the gas-phase reaction ReO3(NH2) → ReO3 + NH2 by r²SCAN-D4//PBE0-D3(BJ) (remark: not checked against measurements) → bond dissociation enthalpy, ΔH_298 387.0 kJ mol⁻¹
the gas-phase reaction TaCl2(NH2)3 → TaCl2(NH2)2 + NH2 by ωB97M-V//PBE0-D3(BJ) (remark: not checked against measurements) → bond dissociation enthalpy, ΔH_298 349.7 kJ mol⁻¹, Δ_rG (298 K, 1 bar) 296 kJ mol⁻¹, Δ_rG (500 K, 1 bar) 261 kJ mol⁻¹, Δ_rG (700 K, 1 bar) 227 kJ mol⁻¹
gas-phase reaction SiF3(Me-amd) → SiF3 + Me-amd, Me-amd: N,N'-dimethylacetamidinato by PBE0-D3(BJ) (remark: not checked against measurements) → bond dissociation enthalpy, ΔH_298 443.5 kJ mol⁻¹, ΔS(298 K, 1 bar) for the reaction 193 J/(mol K)
the gas-phase reaction GaMe2Cl → GaMeCl + Me by CCSD(T)//PBE0-D3(BJ) (remark: not checked against measurements) → bond dissociation enthalpy, ΔH_298 316.8 kJ mol⁻¹